Calculated properties

Formula & Symmetry & Theory & Result \\
\hline
YAuGe & P63mc & r²SCAN & mean onsite force constant of the yttrium atoms 102 N/m; mean onsite force constant of the gold atoms 91 N/m; mean onsite force constant of the germanium atoms 125 N/m \\
As$_{2}$Se$_{2}$S & C2/m & r2SCAN+rVV10 & mean onsite force constant of the arsenic atoms 112 N/m; mean onsite force constant of the selenium atoms 94 N/m; mean onsite force constant of the sulfur atoms 93 N/m \\
Sc$_{2}$(HPO$_{3}$)$_{3}$ & P6$_{3}$/m & r²SCAN & mean onsite force constant of the scandium atoms 279 N/m; mean onsite force constant of the hydrogen atoms 158 N/m; mean onsite force constant of the phosphorus atoms 983 N/m; mean onsite force constant of the oxygen atoms 348 N/m \\
Ni3P2Se8 & P-3m1 & r2SCAN+rVV10 & mean onsite force constant of the nickel atoms 164 N/m; mean onsite force constant of the phosphorus atoms 275 N/m; mean onsite force constant of the selenium atoms 140 N/m \\
Ni$_{3}$Mo$_{2}$O$_{8}$(TeO$_{3}$) & C2/m & r2SCAN+U & mean onsite force constant of the nickel atoms 195 N/m; mean onsite force constant of the molybdenum atoms 786 N/m; mean onsite force constant of the tellurium atoms 484 N/m; mean onsite force constant of the oxygen atoms 248 N/m \\
SrIrGe$_{3}$ & I4mm & r²SCAN & mean onsite force constant of the strontium atoms 76 N/m; mean onsite force constant of the iridium atoms 217 N/m; mean onsite force constant of the germanium atoms 113 N/m \\
LaAuOS & Cmme & r²SCAN & mean onsite force constant of the lanthanum atoms 166 N/m; mean onsite force constant of the gold atoms 118 N/m; mean onsite force constant of the oxygen atoms 129 N/m; mean onsite force constant of the sulfur atoms 116 N/m \\
cubic perovskite SrGeO$_{3}$ & - & r²SCAN & mean onsite force constant of the strontium atoms 140 N/m; mean onsite force constant of the germanium atoms 368 N/m; mean onsite force constant of the oxygen atoms 190 N/m \\
YPtIn & P$\bar{6}$2m & r²SCAN & mean onsite force constant of the yttrium atoms 91 N/m; mean onsite force constant of the platinum atoms 99 N/m; mean onsite force constant of the indium atoms 110 N/m \\
Sr$_{2}$Al(CO$_{3}$)F$_{5}$ & P2$_{1}$/c & r²SCAN & mean onsite force constant of the strontium atoms 119 N/m; mean onsite force constant of the aluminum atoms 396 N/m; mean onsite force constant of the carbon atoms 909 N/m; mean onsite force constant of the oxygen atoms 403 N/m; mean onsite force constant of the fluorine atoms 133 N/m \\
Ba4NdMn3O12 & R-3m & r2SCAN+U & mean onsite force constant of the barium atoms 69 N/m; mean onsite force constant of the neodymium atoms 208 N/m; mean onsite force constant of the manganese atoms 398 N/m; mean onsite force constant of the oxygen atoms 157 N/m \\
Ca$_{3}$Si$_{2}$As$_{4}$ & C2/c & r²SCAN & mean onsite force constant of the calcium atoms 66 N/m; mean onsite force constant of the silicon atoms 206 N/m; mean onsite force constant of the arsenic atoms 124 N/m \\
wurtzstannite Cu$_{2}$ZnSnS$_{4}$ & - & r²SCAN & mean onsite force constant of the copper atoms 62 N/m; mean onsite force constant of the zinc atoms 103 N/m; mean onsite force constant of the tin atoms 208 N/m; mean onsite force constant of the sulfur atoms 146 N/m \\
NiCrV$_{4}$O$_{12}$ & P1 & r2SCAN+U & mean onsite force constant of the nickel atoms 159 N/m; mean onsite force constant of the chromium atoms 288 N/m; mean onsite force constant of the vanadium atoms 672 N/m; mean onsite force constant of the oxygen atoms 239 N/m \\
BaGa$_{4}$Sb$_{2}$O$_{12}$ & I4/m & r²SCAN & mean onsite force constant of the barium atoms 60 N/m; mean onsite force constant of the gallium atoms 285 N/m; mean onsite force constant of the antimony atoms 611 N/m; mean onsite force constant of the oxygen atoms 241 N/m \\
BaZnSi & P6$_{3}$/mmc & r²SCAN & mean onsite force constant of the barium atoms 55 N/m; mean onsite force constant of the zinc atoms 75 N/m; mean onsite force constant of the silicon atoms 88 N/m \\
Rb$_{2}$(NH$_{3}$)$_{2}$C$_{2}$ & C2/m & r²SCAN & mean onsite force constant of the rubidium atoms 30 N/m; mean onsite force constant of the carbon atoms 440 N/m; mean onsite force constant of the nitrogen atoms 706 N/m; mean onsite force constant of the hydrogen atoms 246 N/m \\
MgGeO$_{3}$ ilmenite & - & r²SCAN & mean onsite force constant of the magnesium atoms 177 N/m; mean onsite force constant of the germanium atoms 454 N/m; mean onsite force constant of the oxygen atoms 264 N/m \\
Bi$_{2}$Si$_{3}$O$_{9}$ & P6$_{3}$/m & r²SCAN & mean onsite force constant of the bismuth atoms 239 N/m; mean onsite force constant of the silicon atoms 734 N/m; mean onsite force constant of the oxygen atoms 316 N/m \\
In3CrF6 & R-3 & r2SCAN+U & mean onsite force constant of the indium atoms 48 N/m; mean onsite force constant of the chromium atoms 419 N/m; mean onsite force constant of the fluorine atoms 90 N/m \\
CaPdAsO6 & P312 & r²SCAN & mean onsite force constant of the calcium atoms 96 N/m; mean onsite force constant of the palladium atoms 628 N/m; mean onsite force constant of the arsenic atoms 370 N/m; mean onsite force constant of the oxygen atoms 227 N/m \\
VSb2O5 & Pnma & r2SCAN+U & mean onsite force constant of the vanadium atoms 571 N/m; mean onsite force constant of the antimony atoms 295 N/m; mean onsite force constant of the oxygen atoms 224 N/m \\
ZrTiN$_{2}$ & R$\bar{3}$m & r²SCAN & mean onsite force constant of the zirconium atoms 253 N/m; mean onsite force constant of the titanium atoms 149 N/m; mean onsite force constant of the nitrogen atoms 207 N/m \\
Sr2SnO2S2 & C2/m & r²SCAN & mean onsite force constant of the strontium atoms 108 N/m; mean onsite force constant of the tin atoms 286 N/m; mean onsite force constant of the oxygen atoms 178 N/m; mean onsite force constant of the sulfur atoms 84 N/m \\